Calculated properties

crystal; space group; case; functional; EA [eV]
AgAsIIn; R3m, No. 160; (11-20) surface plane, 6.5 Å thick film; DFT-LDA; 4.58